Calculations on an H atom (neighbours Zn at 1.68 Å (which has 4 O), Zn at 2.00 Å (5 O), Zn at 2.24 Å (4 O); nearest O at 2.14 and 2.21 Å) with the most spin in its sphere at interstitial H (charge 0; as H on metal; nearest metals Zn at 1.7 Å, Zn at 2.0 Å, Zn at 2.2 Å, Zn at 2.7 Å and Zn at 2.8 Å) in amorphous indium zinc oxide with an atomic In:Zn ratio of 1:3 with LAK on r2SCAN geometries (remark: a learned potential made the glass; the structure isn't a minimum in HSE06; this form is never the stable one in HSE06) yield a s-like net spin within the atom's PAW radius of 0.208 electrons.

Calculations on a Zn atom (neighbours O at 1.92, 1.92, 2.01 and 2.14 Å; H at 1.86 Å; nearest metal Ga at 2.88 Å; 1.86 Å from the defect) at interstitial H (charge 0; as H on metal; nearest metals Zn at 1.9 Å, Ga at 1.9 Å, Ga at 2.2 Å, Ga at 2.9 Å and Zn at 2.9 Å) in amorphous gallium zinc oxide with an atomic Ga:Zn ratio of 5:1 with r2SCAN (remark: a learned potential made the glass; this form is never the stable one in HSE06) yield a s-like net spin within the atom's PAW radius of -0.005 electrons, an α minus β p-electron population in the atom's PAW sphere of -0.002 electrons and a local d spin magnetization in the PAW sphere of 0.041 electrons.

With HSE06 on r2SCAN geometries, we obtain for an In atom (neighbours O at 2.06, 2.07, 2.12, 2.19 and 2.19 Å; nearest metal Ga at 2.90 Å; 4.53 Å from the defect) at an O vacancy (charge +1; the missing O was bonded to 2 In and 1 Ga; nearest metals Ga at 1.7 Å, In at 2.0 Å, In at 2.3 Å, Ga at 3.3 Å and Zn at 3.8 Å) in InGaZnO4 (amorphous, low density, 4.75 g/cm³) (remark: a learned potential made the glass; this form is never the stable one in HSE06) a s-like net spin within the atom's PAW radius of 0.002 electrons, an α minus β p-electron population in the atom's PAW sphere of 0.001 electrons and a local d spin magnetization in the PAW sphere of 0.000 electrons.

Calculations on an In atom (neighbours O at 2.07, 2.13, 2.16, 2.17 and 2.22 Å; nearest metal Ga at 2.97 Å; 5.39 Å from the defect) at an O vacancy holding one H (charge 0; as H on metal; the missing O was bonded to 2 Ga and 1 Zn; nearest metals Zn at 1.4 Å, Ga at 1.9 Å, Ga at 2.3 Å, Zn at 3.1 Å and Zn at 3.7 Å) in a-InGaZnO (In:Ga:Zn = 1:3:2) with HSE06 on r2SCAN geometries (remark: a learned potential made the glass; this form is never the stable one in HSE06) yield a s-like net spin within the atom's PAW radius of 0.001 electrons, an α minus β p-electron population in the atom's PAW sphere of 0.001 electrons and a local d spin magnetization in the PAW sphere of 0.001 electrons.

Calculations on an O atom (neighbours In at 2.12 Å (which has 5 O), In at 2.21 Å (5 O), In at 2.34 Å (5 O), In at 2.36 Å (6 O); 3.26 Å from the defect) at an O vacancy (charge +1; the missing O was bonded to 1 In and 2 Ga; nearest metals Ga at 1.7 Å, In at 2.1 Å, Ga at 2.4 Å, Ga at 2.7 Å and Ga at 3.5 Å) in amorphous indium gallium oxide with an atomic In:Ga ratio of 3:1 with r2SCAN (remark: a learned potential made the glass; this form is never the stable one in HSE06) yield a s-like net spin within the atom's PAW radius of 0.005 electrons and an α minus β p-electron population in the atom's PAW sphere of 0.049 electrons.

With r2SCAN, we obtain for a Ga atom (neighbours O at 1.83, 1.84 and 1.87 Å; H at 1.98 Å; nearest metal Ga at 2.92 Å; 1.98 Å from the defect) with the most spin in its sphere at an O vacancy holding two H (charge +1; as H2; the missing O was bonded to 3 Ga; nearest metals Ga at 1.8 Å, Ga at 2.2 Å, Ga at 2.3 Å, Ga at 3.3 Å and In at 3.4 Å) in amorphous indium gallium oxide with an atomic In:Ga ratio of 1:1 (remark: a learned potential made the glass; it may ionize in a larger cell; this form is never the stable one in HSE06) a s-like net spin within the atom's PAW radius of 0.063 electrons, an α minus β p-electron population in the atom's PAW sphere of 0.071 electrons and a local d spin magnetization in the PAW sphere of 0.009 electrons.

Calculations on a Ga atom (neighbours O at 1.85, 1.88, 1.89 and 2.05 Å; nearest metal Ga at 2.71 Å; 1.48 Å from the defect) at an O vacancy (charge +1; the missing O was bonded to 3 Ga; nearest metals Ga at 1.5 Å, Ga at 1.9 Å, Ga at 2.1 Å, Ga at 3.2 Å and Ga at 3.5 Å) in amorphous indium gallium oxide with an atomic In:Ga ratio of 1:5 with r2SCAN (remark: a learned potential made the glass; this form is never the stable one in HSE06) yield a s-like net spin within the atom's PAW radius of 0.018 electrons, an α minus β p-electron population in the atom's PAW sphere of 0.023 electrons and a local d spin magnetization in the PAW sphere of 0.015 electrons.

With LAK on r2SCAN geometries, we obtain for an O atom (neighbours Ga at 1.80 Å (which has 4 O), Ga at 1.89 Å (4 O), Ga at 2.22 Å (4 O); 2.21 Å from the defect) at an O vacancy (charge +1; the missing O was bonded to 3 Ga; nearest metals Ga at 1.5 Å, Ga at 1.8 Å, Ga at 2.3 Å, Ga at 3.2 Å and Ga at 3.3 Å) in amorphous Ga2O3 (remark: a learned potential made the glass; this form is never the stable one in HSE06) a s-like net spin within the atom's PAW radius of 0.006 electrons and an α minus β p-electron population in the atom's PAW sphere of 0.059 electrons.

Calculations on an In atom (neighbours O at 2.00, 2.06, 2.09 and 2.13 Å; nearest metal Zn at 3.06 Å; 2.46 Å from the defect) at an O vacancy (charge +1; the missing O was bonded to 3 In and 1 Zn; nearest metals Zn at 1.8 Å, In at 2.3 Å, In at 2.5 Å, In at 2.8 Å and In at 2.9 Å) in a-InGaZnO (In:Ga:Zn = 5:1:6) with HSE06 on r2SCAN geometries (remark: a learned potential made the glass; it may ionize in a larger cell; this form is never the stable one in HSE06) yield a s-like net spin within the atom's PAW radius of 0.004 electrons, an α minus β p-electron population in the atom's PAW sphere of 0.003 electrons and a local d spin magnetization in the PAW sphere of 0.002 electrons.

With HSE06 on r2SCAN geometries, we obtain for an In atom (neighbours O at 2.13, 2.13, 2.14 and 2.24 Å; nearest metal Zn at 2.81 Å; 2.28 Å from the defect) with the most spin in its sphere at an O vacancy holding one H (charge 0; as H on metal; the missing O was bonded to 2 In and 1 Zn; nearest metals In at 2.3 Å, Zn at 2.5 Å, Zn at 2.6 Å, In at 2.7 Å and In at 2.8 Å) in amorphous indium zinc oxide with an atomic In:Zn ratio of 1:5 (remark: a learned potential made the glass; the structure isn't a minimum in HSE06; this form is never the stable one in HSE06) a s-like net spin within the atom's PAW radius of 0.095 electrons, an α minus β p-electron population in the atom's PAW sphere of 0.091 electrons and a local d spin magnetization in the PAW sphere of 0.010 electrons.

With r2SCAN, we obtain for an O atom (neighbours Ga at 1.82 Å (which has 3 O), Zn at 1.93 Å (4 O), Zn at 1.93 Å (4 O); 2.76 Å from the defect) at an O vacancy (charge +1; the missing O was bonded to 1 In, 1 Ga and 1 Zn; nearest metals Ga at 1.7 Å, In at 2.3 Å, Zn at 2.4 Å, In at 2.9 Å and Zn at 3.2 Å) in a-InGaZnO (In:Ga:Zn = 4:2:3) (remark: a learned potential made the glass; it may ionize in a larger cell; this form is never the stable one in HSE06) a s-like net spin within the atom's PAW radius of 0.007 electrons and an α minus β p-electron population in the atom's PAW sphere of 0.044 electrons.

With r2SCAN, we obtain for an O atom (neighbours Ga at 1.79 Å (which has 3 O), Zn at 1.93 Å (4 O), Zn at 2.04 Å (4 O); 2.87 Å from the defect) at an O vacancy (charge +1; the missing O was bonded to 1 Ga and 2 Zn; nearest metals Ga at 1.8 Å, Zn at 1.9 Å, Zn at 2.0 Å, Zn at 3.2 Å and Ga at 3.2 Å) in amorphous gallium zinc oxide with an atomic Ga:Zn ratio of 1:5 (remark: a learned potential made the glass; this form is never the stable one in HSE06) a s-like net spin within the atom's PAW radius of 0.003 electrons and an α minus β p-electron population in the atom's PAW sphere of 0.065 electrons.

With LAK on r2SCAN geometries, we obtain for an O atom (neighbours Zn at 1.96 Å (which has 5 O), In at 2.19 Å (5 O), In at 2.22 Å (6 O), In at 2.41 Å (5 O); 2.69 Å from the defect) at interstitial H (charge 0; as H on metal; nearest metals In at 2.4 Å, Zn at 2.7 Å, Zn at 2.8 Å, Zn at 3.0 Å and In at 3.1 Å) in amorphous In-Ga-Zn oxide (In:Ga:Zn = 3:1:2) (remark: a learned potential made the glass; the structure isn't a minimum in HSE06; this form is never the stable one in HSE06) a s-like net spin within the atom's PAW radius of 0.001 electrons and an α minus β p-electron population in the atom's PAW sphere of 0.050 electrons.

With LAK on r2SCAN geometries, we obtain for an In atom (neighbours O at 2.09, 2.19, 2.21, 2.26, 2.32 and 2.34 Å; nearest metal Zn at 3.00 Å; 5.55 Å from the defect) at an O vacancy (charge +1; the missing O was bonded to 1 In, 1 Ga and 1 Zn; nearest metals In at 2.1 Å, Ga at 2.2 Å, Zn at 2.4 Å, Zn at 3.2 Å and Ga at 3.2 Å) in a-InGaZnO (In:Ga:Zn = 1:3:6) (remark: a learned potential made the glass; it may ionize in a larger cell; this form is never the stable one in HSE06) a s-like net spin within the atom's PAW radius of 0.006 electrons, an α minus β p-electron population in the atom's PAW sphere of 0.003 electrons and a local d spin magnetization in the PAW sphere of 0.000 electrons.

Calculations on a Zn atom (neighbours O at 1.87, 1.99 and 2.04 Å; nearest metal In at 2.66 Å; 3.06 Å from the defect) at an O vacancy holding one H (charge 0; as H on metal; the missing O was bonded to 3 Zn; nearest metals Zn at 1.6 Å, Zn at 1.7 Å, Zn at 2.8 Å, Zn at 3.1 Å and In at 3.2 Å) in amorphous indium zinc oxide with an atomic In:Zn ratio of 1:2 with r2SCAN (remark: a learned potential made the glass; this form is never the stable one in HSE06) yield a s-like net spin within the atom's PAW radius of 0.069 electrons, an α minus β p-electron population in the atom's PAW sphere of 0.068 electrons and a local d spin magnetization in the PAW sphere of 0.004 electrons.

With r2SCAN, we obtain for a Ga atom (neighbours O at 1.82, 1.84 and 1.86 Å; nearest metal Ga at 2.94 Å; 1.88 Å from the defect) with the most spin in its sphere at an O vacancy (charge +1; the missing O was bonded to 1 In and 1 Ga; nearest metals Ga at 1.9 Å, In at 1.9 Å, Ga at 2.7 Å, Zn at 3.0 Å and Ga at 3.6 Å) in a-InGaZnO (In:Ga:Zn = 1:4:1) (remark: a learned potential made the glass; this form is never the stable one in HSE06) a s-like net spin within the atom's PAW radius of 0.068 electrons, an α minus β p-electron population in the atom's PAW sphere of 0.093 electrons and a local d spin magnetization in the PAW sphere of 0.010 electrons.

With r2SCAN, we obtain for an In atom (neighbours O at 2.08, 2.11, 2.16, 2.21, 2.23 and 2.51 Å; nearest metal Zn at 3.00 Å; 3.27 Å from the defect) at interstitial H (charge 0; as H on metal; nearest metals Zn at 1.8 Å, Zn at 1.8 Å, In at 2.9 Å, In at 3.0 Å and Zn at 3.2 Å) in amorphous indium zinc oxide with an atomic In:Zn ratio of 1:1 (remark: a learned potential made the glass; the structure isn't a minimum in HSE06; this form is never the stable one in HSE06) a s-like net spin within the atom's PAW radius of -0.001 electrons, an α minus β p-electron population in the atom's PAW sphere of -0.002 electrons and a local d spin magnetization in the PAW sphere of 0.000 electrons.

Calculations on a Zn atom (neighbours O at 1.96, 1.97, 2.00 and 2.04 Å; nearest metal Zn at 2.71 Å; 4.6 Å from the defect) at an O vacancy (charge +1; the missing O was bonded to 2 In and 1 Ga; nearest metals In at 1.9 Å, Ga at 2.2 Å, In at 2.2 Å, Zn at 3.8 Å and In at 3.9 Å) in a-InGaZnO (In:Ga:Zn = 2:1:1) with LAK on r2SCAN geometries (remark: a learned potential made the glass; this form is never the stable one in HSE06) yield a s-like net spin within the atom's PAW radius of 0.001 electrons, an α minus β p-electron population in the atom's PAW sphere of 0.002 electrons and a local d spin magnetization in the PAW sphere of 0.002 electrons.

With r2SCAN, we obtain for an In atom (neighbours O at 2.06, 2.08 and 2.08 Å; nearest metal Zn at 3.07 Å; 1.89 Å from the defect) with the most spin in its sphere at an O vacancy holding one H (charge 0; as H on metal; the missing O was bonded to 2 In and 2 Zn; nearest metals In at 1.9 Å, In at 2.2 Å, Zn at 2.3 Å, Zn at 2.5 Å and In at 3.5 Å) in a-InGaZnO (In:Ga:Zn = 1:1:4) (remark: a learned potential made the glass; it may ionize in a larger cell; this form is never the stable one in HSE06) a s-like net spin within the atom's PAW radius of 0.076 electrons, an α minus β p-electron population in the atom's PAW sphere of 0.068 electrons and a local d spin magnetization in the PAW sphere of 0.011 electrons.

Calculations on an In atom (neighbours O at 2.07, 2.10, 2.19, 2.20 and 2.28 Å; nearest metal Ga at 2.96 Å; 4.21 Å from the defect) at an O vacancy (charge +1; the missing O was bonded to 2 Ga and 1 Zn; nearest metals Ga at 1.9 Å, Zn at 1.9 Å, Ga at 1.9 Å, Ga at 3.1 Å and Ga at 3.3 Å) in a-InGaZnO (In:Ga:Zn = 1:2:1) with r2SCAN (remark: a learned potential made the glass; the structure isn't a minimum in HSE06; this form is never the stable one in HSE06) yield a s-like net spin within the atom's PAW radius of 0.001 electrons, an α minus β p-electron population in the atom's PAW sphere of 0.000 electrons and a local d spin magnetization in the PAW sphere of 0.000 electrons.

With r2SCAN, we obtain for a Zn atom (neighbours O at 1.93, 2.00 and 2.02 Å; H at 1.96 Å; nearest metal Ga at 2.92 Å; 1.96 Å from the defect) at an O vacancy holding one H (charge 0; as H on metal; the missing O was bonded to 2 Ga and 1 Zn; nearest metals Ga at 1.8 Å, Zn at 2.0 Å, Ga at 2.9 Å, Zn at 3.0 Å and Zn at 3.1 Å) in amorphous gallium zinc oxide with an atomic Ga:Zn ratio of 1:1 (remark: a learned potential made the glass; this form is never the stable one in HSE06) a s-like net spin within the atom's PAW radius of 0.018 electrons, an α minus β p-electron population in the atom's PAW sphere of 0.016 electrons and a local d spin magnetization in the PAW sphere of 0.022 electrons.

Calculations on a Ga atom (neighbours O at 1.82, 1.84 and 1.88 Å; nearest metal Ga at 2.80 Å; 1.48 Å from the defect) at an O vacancy (charge +1; the missing O was bonded to 3 Ga; nearest metals Ga at 1.5 Å, Ga at 2.0 Å, Ga at 2.9 Å, Zn at 3.4 Å and Ga at 3.5 Å) in amorphous gallium zinc oxide with an atomic Ga:Zn ratio of 2:1 with LAK on r2SCAN geometries (remark: a learned potential made the glass; this form is never the stable one in HSE06) yield a s-like net spin within the atom's PAW radius of 0.050 electrons, an α minus β p-electron population in the atom's PAW sphere of 0.080 electrons and a local d spin magnetization in the PAW sphere of 0.014 electrons.

With LAK on r2SCAN geometries, we obtain for a Zn atom (neighbours O at 1.86, 1.93, 1.97 and 2.24 Å; nearest metal Zn at 2.99 Å; 4.04 Å from the defect) at interstitial H (charge 0; as H on metal; nearest metals Zn at 1.8 Å, Zn at 2.3 Å, Zn at 2.3 Å, Ga at 2.3 Å and Ga at 2.5 Å) in amorphous In-Ga-Zn oxide (In:Ga:Zn = 4:1:1) (remark: a learned potential made the glass; the structure isn't a minimum in HSE06; this form is never the stable one in HSE06) a s-like net spin within the atom's PAW radius of -0.001 electrons, an α minus β p-electron population in the atom's PAW sphere of 0.004 electrons and a local d spin magnetization in the PAW sphere of 0.010 electrons.

Calculations on an O atom (neighbours Ga at 1.83 Å (which has 4 O), Zn at 2.05 Å (4 O), In at 2.15 Å (6 O); H at 2.27 Å; 2.27 Å from the defect) at interstitial H (charge 0; as H on metal; nearest metals In at 1.9 Å, Ga at 2.0 Å, Zn at 2.4 Å, In at 3.5 Å and Zn at 3.6 Å) in a-InGaZnO (In:Ga:Zn = 3:1:1) with HSE06 on r2SCAN geometries (remark: a learned potential made the glass; the structure isn't a minimum in HSE06; this form is never the stable one in HSE06) yield a s-like net spin within the atom's PAW radius of 0.003 electrons and an α minus β p-electron population in the atom's PAW sphere of 0.065 electrons.